First-principles data

ordered Ba0.5Ca0.5HfO3 (#123) by DFT-r2SCAN => effective mass of electrons 0.49 m0
PtNi3S6 (#155) by DFT-r2SCAN => heat of formation -0.38 eV/atom
SnSSe (P63mc), +3% biaxial strain in the (0001) plane, other dimensions held by DFT (LDA) (remark: without LO-TO splitting) => highest Γ-point phonon frequency 301 1/cm
Sr2ReCdO6 (#225) by SevenNet-l3i5 (machine-learned potential) => isotropic shear modulus μ (Hill approximation) 17.43 GPa, E_VRH 49.99 GPa, elastic tensor component C11 206.2 GPa, elastic tensor component C12 86.33 GPa, elastic tensor component C44 5.00 GPa, Poisson's ratio (Hill) 0.434
ZrAgAl (Imma) by AM05 => heat of formation -0.32 eV/atom
HfPdMnGa (#216) by DFT-r2SCAN => incompressibility 176 GPa
Mo4CoRh (#216) by DFT-r2SCAN => heat of formation 0.44 eV/atom
CdZn6S7 (#160) by DFT-PBEsol => effective mass of electrons 0.16 m0
Fe5CoPd4 (Cmmm) by DFT-PBEsol => density of states N(E) averaged over approximately EF ± 0.2 eV 0.771 states/eV per atom, spin polarization near the Fermi level -61.05 %, maximum local spin moment 2.883 μ_B
CdSc2SnO6 (#146), +1% axial strain along [0001] at fixed cross-section by DFT-PBEsol => strong-absorption onset (α = 10 μm⁻¹) 3.809 eV, reflectance at 589 nm 15.66 %, index of refraction n for 589 nm light 2.310, optical constant k at λ = 589 nm 0.000, index of refraction n for 193 nm light 1.964, optical constant k at λ = 193 nm 1.365
MoNO5 (C2/c), at 4 GPa by PET-OMat-S (machine-learned potential) => cell volume per atom 10.6 Å³ per atom
TaRh (P4/mmm) by optB88-vdW => cell volume per atom 16.0 Å³ per atom